First-principles data

Task: estimate the r2SCAN result for Si (space group Fd-3m) (under (111)[-1-12] shear, all other stress components relaxed) (remark: past the first instability in r2SCAN).
Answer: distance between the Si-Si neighbours that the load stretches most (at 24.5% shear strain) 2.434 Å, distance between the Si-Si neighbours that the load stretches most (at 26.2% shear strain) 2.448 Å and distance between the Si-Si neighbours that the load stretches most (at 28% shear strain) 2.464 Å

Task: estimate the r2SCAN result for the molybdenum silicide MoSi2 (space group I4/mmm) (C11b structure, (110)[1-11] shear superimposed on a constant hydrostatic tensile stress of 2 GPa, other stress components relaxed, stress and strain relative to the hydrostatic state).
Answer: distance between the Si-Si neighbours that the load stretches most (at 17.5% shear strain) 2.886 Å, distance between the Si-Si neighbours that the load stretches most (at 21% shear strain) 2.938 Å, distance between the Si-Si neighbours that the load stretches most (at 24.5% shear strain) 2.990 Å, distance between the Si-Si neighbours that the load stretches most (at 28% shear strain) 3.038 Å and distance between the Si-Si neighbours that the load stretches most (at 31.5% shear strain) 3.075 Å